Compound & Space group & System & Method & Formation energy [eV] \\
\hline
TaC & P63/mmc & neutral O interstitial, 36-atom cell, Ta-rich & DFT (r2SCAN) & 0.04 \\